## reaction Al(C2H5)3* → Al(C2H5)2* + C2H5* on Al-terminated θ-CuAl2(001) precovered with 1.1 hfac per nm², 1.83 nm² cell, hfac: hexafluoroacetylacetonate
optB88-vdW//rev-vdW-DF2 results
remark: the same calculation in rev-vdW-DF2 missed its lab check on clean surfaces' barriers; the surface itself rearranges; the clean surface's cell may differ in width
transition-state energy relative to that on the clean surface, both referenced to the gas phase: -0.35 eV

## reaction Ru(CH2CHCH2)2(cod)* → Ru(CH2CHCH2)(cod)* + CH2CHCH2* on Ru(0001) precovered with 7.5 NH per nm², 1.59 nm² cell, cod: 1,5-cyclooctadiene
r2SCAN+rVV10//rev-vdW-DF2 results
remark: the same calculation in rev-vdW-DF2 missed its lab check on clean surfaces' barriers; the layer has a lower arrangement that the search missed; it binds differently on the clean surface; the clean surface's value is doubtful
transition-state energy relative to that on the clean surface, both referenced to the gas phase: 1.73 eV

## HCOOH(ads) → HCO(ads) + OH(ads) on Cp-precovered Mo(110) (2.3 (Cp) per nm²), supercell area of 1.75 nm²
optB88-vdW//rev-vdW-DF2 results
remark: the same calculation in rev-vdW-DF2 missed its lab check on clean surfaces' barriers; the clean surface's cell may differ in width
transition-state energy relative to that on the clean surface, both referenced to the gas phase: -0.07 eV

## the reaction Si3H8* → SiH3SiHSiH3* + H* on Co/Si-terminated CoSi(100) precovered with 3.2 Me-amd per nm², 1.56 nm² cell, Me-amd: N,N'-dimethylacetamidinate
optB88-vdW//rev-vdW-DF2 results
remark: the same calculation in rev-vdW-DF2 missed its lab check on clean surfaces' barriers; the layer has a lower arrangement that the search missed; the barrier may be far too high, as the path may not begin at the reactant's lowest pose; the clean surface's cell may differ in width; the clean surface's value is doubtful
transition-state energy relative to that on the clean surface, both referenced to the gas phase: 3.56 eV

## SiH3Cl* → SiH3* + Cl* on Si-terminated C54-TiSi2(111) with 15.4 F/nm² preadsorbed, supercell area of 1.36 nm²
rev-vdW-DF2 results
remark: this method missed its lab check on clean surfaces' barriers; the layer has a lower arrangement that the search missed; the barrier may be too high, as the path starts above the reactants' lowest state; the surface itself rearranges; counts from the reactant's rearranged layer; the top may be too high, as its layer is in a higher form than the reactant's; may include a further rebuilding of the surface; it binds differently on the clean surface
transition-state energy relative to that on the clean surface, both referenced to the gas phase: 1.70 eV

## reaction Ir(cod)(Cp)* → Ir(Cp)* + cod* on Ir(211) precovered with 7.7 NH per nm², 1.82 nm² cell, cod: 1,5-cyclooctadiene
RPBE//rev-vdW-DF2 results
remark: the clean surface was searched harder than the layer; DFT didn't follow the whole path; the clean surface's value is doubtful; it binds differently on the clean surface
transition-state energy relative to that on the clean surface, both referenced to the gas phase: -1.03 eV

## SiHCl3(ads) → SiHCl2(ads) + Cl(ads) on Si-terminated Mo3Si(110), PF3-precovered at 3.7 nm⁻², supercell area of 1.35 nm²
optB88-vdW//rev-vdW-DF2 results
remark: the same calculation in rev-vdW-DF2 missed its lab check on clean surfaces' barriers; a lower path, on which other bonds change too, may exist; it binds differently on the clean surface; the clean surface's value is doubtful
transition-state energy relative to that on the clean surface, both referenced to the gas phase: 0.53 eV

## reaction Ni(dmap)2* → Ni(dmap)* + dmap* on Al/Ni-terminated NiAl(110) precovered with 21.9 Ni per nm², 1.64 nm² cell, dmap: 1-dimethylamino-2-propoxide
rev-vdW-DF2 results
remark: this method missed its lab check on clean surfaces' barriers; the program warned about an electronic state; the clean surface was searched harder than the layer; DFT didn't follow the whole path; it binds differently on the clean surface; the clean surface's value is doubtful
transition-state energy relative to that on the clean surface, both referenced to the gas phase: -1.16 eV

## reaction AlH3(N(CH3)3)* → AlH2(N(CH3)3)* + H* on Rh(111) precovered with 1.9 acac per nm², 1.57 nm² cell, acac: acetylacetonate
RPBE//rev-vdW-DF2 results
remark: the clean surface's cell may differ in width; the top lies below the separated reactants or products
transition-state energy relative to that on the clean surface, both referenced to the gas phase: 0.64 eV

## Al(CH3)3* → Al(CH3)2* + CH3* on Al3Ta(110) with Al termination and a CH3O precoverage of 8.6 per nm², supercell area of 1.4 nm²
rev-vdW-DF2 results
remark: this method missed its lab check on clean surfaces' barriers; the layer has a lower arrangement that the search missed; the saddle has no imaginary mode on a rigid slab; the surface itself rearranges; the layer rearranges into a higher form than its reference, and a lower one may exist; the clean surface was searched harder than the layer; getting through the layer probably has a higher barrier; it binds differently on the clean surface; the clean surface's value is doubtful
transition-state energy relative to that on the clean surface, both referenced to the gas phase: 2.47 eV

## reaction SiH3CH3* → CH3* + SiH3* on Ni/Si-terminated NiSi(111) precovered with 1.9 Me-amd per nm², 1.54 nm² cell, Me-amd: N,N'-dimethylacetamidinate
rev-vdW-DF2 results
remark: this method missed its lab check on clean surfaces' barriers; the barrier may be too high, as the path starts above the reactants' lowest state; the layer rearranges into a higher form than its reference, and a lower one may exist; the search may have missed a lower arrangement of the layer; the clean surface was searched harder than the layer; only an estimate, as no saddle converged; the clean surface's cell may differ in width; it binds differently on the clean surface
transition-state energy relative to that on the clean surface, both referenced to the gas phase: 0.43 eV

## reaction SiH3N(CH3)2* → N(CH3)2* + SiH3* on Si-terminated PtSi(011) (axes b < a < c) precovered with 3.8 N(CH3)2 per nm², supercell area of 1.58 nm²
RPBE//rev-vdW-DF2 results
remark: it binds differently on the clean surface
transition-state energy relative to that on the clean surface, both referenced to the gas phase: 1.83 eV

## Ir(CH2CHCH2)* scission to Ir(CH2CHCH)* + H* on Si-terminated IrSi (011) (axis convention b < a < c) precovered by 15.3 Si nm⁻², supercell area of 1.57 nm²
RPBE//rev-vdW-DF2 results
remark: the surface itself rearranges; the layer is metastable; it binds differently on the clean surface
transition-state energy relative to that on the clean surface, both referenced to the gas phase: -1.00 eV

## reaction Co(iPr-amd)2* → Co(CH3CH(CH3)NC(CH2)NCH(CH3)CH3)(iPr-amd)* + H* on Si-terminated CoSi2(111) precovered with 0.7 iPr-amd per nm², 1.49 nm² cell, iPr-amd: N,N'-diisopropylacetamidinate
RPBE//rev-vdW-DF2 results
remark: the barrier may be far too high, as the path may not begin at the reactant's lowest pose; the clean surface was searched harder than the layer; may be bound too weakly, as this method favours another spin; it binds differently on the clean surface; the top lies below the separated reactants or products
transition-state energy relative to that on the clean surface, both referenced to the gas phase: 0.03 eV

## WCl6* + Si* → WCl5* + SiCl* step on Si-terminated tetragonal WSi2(112) bearing a Si precoverage of 14.5 atoms per nm², supercell area of 1.24 nm²
optB88-vdW//rev-vdW-DF2 results
remark: the same calculation in rev-vdW-DF2 missed its lab check on clean surfaces' barriers; the surface itself rearranges; the search may have missed a lower arrangement of the layer
transition-state energy relative to that on the clean surface, both referenced to the gas phase: 0.31 eV

## AlI* dissociation to Al* + I* on O-precovered (6.6 nm⁻²) Al/Co-terminated CoAl(110), supercell area of 0.91 nm²
rev-vdW-DF2 results
remark: this method missed its lab check on clean surfaces' barriers; the clean surface's value is doubtful
transition-state energy relative to that on the clean surface, both referenced to the gas phase: -0.29 eV

## SiH3Cl(ads) → SiH2Cl(ads) + H(ads) on Si-terminated NbSi2(10-12), N(CH3)2-precovered at 3.9 nm⁻², supercell area of 1.53 nm²
RPBE//rev-vdW-DF2 results
remark: the layer rearranges into a higher form than its reference, and a lower one may exist; it binds differently on the clean surface
transition-state energy relative to that on the clean surface, both referenced to the gas phase: 1.11 eV

## reaction RuCp2* → Ru(Cp)* + (Cp)* on Al-terminated RuAl(100) precovered with 2.5 (Cp) per nm², supercell area of 1.61 nm²
rev-vdW-DF2 results
remark: this method missed its lab check on clean surfaces' barriers; only an estimate, as no saddle converged; the clean surface's value is doubtful
transition-state energy relative to that on the clean surface, both referenced to the gas phase: 1.04 eV

## dissociation of adsorbed SiH3CH3 into SiH2CH3* and H* on Ni-terminated δ-Ni2Si(100) (lattice parameters b < a < c) bearing 13.4 Si atoms per nm², supercell area of 1.05 nm²
RPBE//rev-vdW-DF2 results
remark: the surface itself rearranges; it binds differently on the clean surface
transition-state energy relative to that on the clean surface, both referenced to the gas phase: 1.74 eV

## SiH3Cl(a) → SiH2Cl(a) + H(a) on Si-terminated t-MoSi2(112) predosed to a coverage of 16.9 F atoms/nm², supercell area of 1.24 nm²
rev-vdW-DF2 results
remark: this method missed its lab check on clean surfaces' barriers; the layer has a lower arrangement that the search missed; the surface itself rearranges; the layer rearranges into a higher form than its reference, and a lower one may exist; may include a further rebuilding of the surface; it binds differently on the clean surface
transition-state energy relative to that on the clean surface, both referenced to the gas phase: 1.53 eV